Calculated properties

zircon-type O4SiZr, Mo on the Si site
functional: DD-RSH-CAM
nearest-neighbour distance dNN of Mo (neighbour: O), charge -1: 1.92 Å
distance of the Mo atom from the lattice site, charge -1: 0.00 Å
nearest-neighbour distance dNN of Mo (neighbour: O), charge -2: 1.91 Å
distance of the Mo atom from the lattice site, charge -2: 0.43 Å
nearest-neighbour distance dNN of Mo (neighbour: O), charge -4: 1.99 Å
distance of the Mo atom from the lattice site, charge -4: 0.68 Å